DFT results

crystal, system, method, remark, result
Al3Sc(111)/O-terminated α-quartz SiO2(0001) coincidence interface with Ru substituted on Al sites, "interfacial solute density of one atom per 0.87 nm², 3:4 surface cells in coincidence at 30°, SiO2 side strained by 1.7% and 1.7%", r2SCAN, "this method missed its lab check; an idealized interface, with no sites tried inside the SiO2; the partner has distorted; a lower structure may exist; the conductor would break within itself first; the fracture surfaces are metastable; the bare oxygen-rich face may have a lower form", "Δ(2γ_int) per solute atom in the Rice-Wang model, solute on the Al3Sc fracture surface (negative = embrittling) 0.59 eV; change in work of separation per unit area, solute on the Al3Sc fracture surface 0.11 J/m²"
Ni at the Σ5 (001) twist grain boundary in bcc Mo, one solute atom per 0.99 nm², PBEsol, only its sign in r2SCAN was checked against measurements, "Rice-Wang change in work of separation per solute atom, solute at its most stable site on either fracture surface (negative if embrittling) -0.45 eV"
In solute at the Σ3 (112)[1-10] STGB in fcc Rh, one impurity atom per 0.71 nm², r2SCAN, only its sign was checked against measurements, "Rice-Wang embrittlement energy per solute atom, signed negative for embrittlers and positive for cohesion enhancers, solute not redistributed after cleavage -0.56 eV; Δ(2γ_int), solute left at its as-cleaved site -0.13 J/m²"
Ti at the coincidence interface of Ir(111) with TiN(001), "one solute atom per 1.02 nm², matched at 16:11 surface cells, rotated by 4.3°, TiN strained by 3.6% and 0.3%", RPBE, "the same calculation in r2SCAN missed its lab check; an idealized interface, with no sites tried inside the TiN", "Δ(2γ_int) per solute atom in the Rice-Wang model, solute on the TiN fracture surface (negative = embrittling) 4.62 eV"
interstitial H at the Al-terminated θ-CuAl2(001)/N-terminated WC-type TaN(0001) coincidence interface, "interfacial solute density of one atom per 1.08 nm², 3:15 surface cells in coincidence at 15°, TaN side strained by 0.1% and -3.7%", r2SCAN, "this method missed its lab check; an idealized interface, with no sites tried inside the TaN; the fracture surfaces are metastable; the conductor would break within itself first", "Δ(2γ_int) per solute atom in the Rice-Wang model, solute on the TaN fracture surface (negative = embrittling) -1.10 eV; change in work of separation per unit area, solute on the TaN fracture surface -0.16 J/m²"
Ta at the coincidence boundary between Cu (111) and Ti (0001), "one solute atom per 0.66 nm², with Ti strained -0.6% and -0.6% to fit a 4:3 surface-cell match at 30° rotation", r2SCAN, "this method missed its lab check; an idealized interface, with no sites tried inside the Ti; the conductor would break within itself first", "ΔW_sep per solute atom (Rice-Wang), solute on the Cu fracture surface, negative for embrittlement 0.39 eV; W_sep(segregated) − W_sep(clean), solute on the Cu free surface 0.09 J/m²"
"interfacial B in the Ir(111)/N-TaN(0001) coincidence interface (N-terminated TaN, WC structure type)", "interfacial solute density of one atom per 1.02 nm², 16:13 surface cells in coincidence at 13.9°, TaN side strained by 2.7% and 2.7%", r2SCAN, "this method missed its lab check; an idealized interface, with no sites tried inside the TaN; the fracture surfaces are metastable", "ΔW_sep per solute atom (Rice-Wang), solute on the Ir fracture surface, negative for embrittlement -0.10 eV; W_sep(segregated) − W_sep(clean), solute on the Ir free surface -0.02 J/m²"
Li at the coincidence boundary between Cu (111) and Ru (0001), "one solute atom per 0.72 nm², with Ru strained -2.7% and -2.7% to fit a 13:12 surface-cell match at 16.1° rotation", PBEsol, "the same calculation in r2SCAN missed its lab check; an idealized interface, with no sites tried inside the Ru; the conductor would break within itself first", "ΔW_sep per solute atom (Rice-Wang), solute on the Ru fracture surface, negative for embrittlement -0.92 eV"
substitutional Ta on the Si site at the Si-terminated CoSi2(111)/β-Si3N4(0001) coincidence interface, "interfacial solute density of one atom per 0.49 nm², 4:1 surface cells in coincidence at 0°, Si3N4 side strained by -1.2% and -1.2%", r2SCAN, "this method missed its lab check; an idealized interface, with no sites tried inside the Si3N4; depends on the coverage, as the cell is narrow; the fracture surfaces are metastable", "Δ(2γ_int) per solute atom in the Rice-Wang model, solute on the CoSi2 fracture surface (negative = embrittling) -0.23 eV; change in work of separation per unit area, solute on the CoSi2 fracture surface -0.08 J/m²"
Sb-for-Si substitution at the CSL interface of tetragonal WSi2(110) and TiN(111) (N-terminated), "interfacial solute density of one atom per 0.71 nm², 4:9 surface cells in coincidence at 0.2°, TiN side strained by 1.2% and 0.4%", r2SCAN, "this method missed its lab check; an idealized interface, with no sites tried inside the TiN; the fracture surfaces are metastable", "Δ(2γ_int) per solute atom in the Rice-Wang model, solute on the TiN fracture surface (negative = embrittling) -0.27 eV; change in work of separation per unit area, solute on the TiN fracture surface -0.06 J/m²"
F at the Mo(110)/bilayer graphene coincidence interface, "one solute atom per 1.12 nm², matched at 16:22 surface cells, rotated by 6.2°, graphene strained by -0.1% and -2.6%", RPBE+D4, "the same calculation in r2SCAN missed its lab check; an idealized interface, with no sites tried inside the graphene; its dispersion energy is unsure; its electronic state is unsure", "ΔW_sep per solute atom (Rice-Wang), solute on the Mo fracture surface, negative for embrittlement -1.43 eV"
interstitial O at the (114)[1-10] symmetric tilt grain boundary in C11b MoSi2, one solute atom per 0.81 nm², RPBE, not checked against measurements; the fracture surfaces are metastable, "Rice-Wang change in work of separation per solute atom, solute at its most stable site on either fracture surface (negative if embrittling) -2.33 eV"
Al_Si substitution at the coincidence-site-lattice interface between tetragonal MoSi2(110) and β-Si3N4(0001), "interfacial solute density of one atom per 0.53 nm², 3:1 surface cells in coincidence at 29.9°, Si3N4 side strained by 3.1% and 2.8%", PBEsol, "the same calculation in r2SCAN missed its lab check; an idealized interface, with no sites tried inside the Si3N4; the fracture surfaces are metastable", "Δ(2γ_int) per solute atom in the Rice-Wang model, solute on the MoSi2 fracture surface (negative = embrittling) -0.17 eV"
Co-for-Si substitution at the CSL interface of tetragonal MoSi2(110) and TiN(111) (Ti-terminated), "interfacial solute density of one atom per 0.71 nm², 4:9 surface cells in coincidence at 0.1°, TiN side strained by 0.9% and 0.6%", RPBE, "the same calculation in r2SCAN missed its lab check; an idealized interface, with no sites tried inside the TiN; the conductor would break within itself first", "Δ(2γ_int) per solute atom in the Rice-Wang model, solute on the MoSi2 fracture surface (negative = embrittling) -0.67 eV"
Al-site Zr at the symmetric tilt grain boundary with (101) boundary plane and [010] tilt axis in θ-CuAl2, one impurity atom per 0.92 nm², PBEsol, not checked against measurements; a lower structure of the clean boundary exists, "Rice-Wang change in work of separation per solute atom, solute at its most stable site on either fracture surface (negative if embrittling) 0.21 eV"
Mg at the Mo(110)/TiN(111) coincidence interface with N-terminated TiN, "interfacial solute density of one atom per 0.98 nm², 14:13 surface cells in coincidence at 0.8°, TiN side strained by 0.2% and -2.7%", RPBE, "the same calculation in r2SCAN missed its lab check; an idealized interface, with no sites tried inside the TiN; the fracture surfaces are metastable", "ΔW_sep per solute atom (Rice-Wang), solute on the Mo fracture surface, negative for embrittlement -0.76 eV"